hexagonal GeSb2Te4 (R-3m) was studied in optB88-vdW, where its density of states within about 0.4 eV of the Fermi energy equals 0.478 states/eV per atom.